Task: estimate the r2SCAN result for an O atom (bonded to 1 In, 1 Ga and 1 Zn; 2.56 Å from the defect) at an O vacancy (charge +2; the missing O was bonded to 2 Ga and 1 Zn; nearest metals Ga at 2.3 Å, Zn at 2.4 Å, Ga at 2.4 Å, Ga at 3.1 Å and In at 3.5 Å) in amorphous form of InGaZnO4 (remark: such values missed their lab check; a learned potential made the glass).
Answer: quadrupole coupling C_Q of ¹⁷O 5.25 MHz and field-gradient asymmetry η 0.31